compound & space group & functional & remark & mixing enthalpy with respect to Cm Bi2Sb2Se3Te3 and Cm Bi2As2Se3Te3 [meV/atom] \\
\hline
Bi2SbAsSe3Te3 & Pm & r2SCAN+D3(BJ) & doubtful: it includes the strain energy of another functional's geometry & 2.799 \\
Bi4Sb3AsSe6Te6 & Pm & PBE+D3(BJ) & - & 2.264 \\